Computed values

Calculations on a (100) slab of TiPd$_{2}$Sn (~8 Å thick ({110} of the parent tetragonal lattice)) with DFT (PBEsol) yield a work function of 4.49 eV.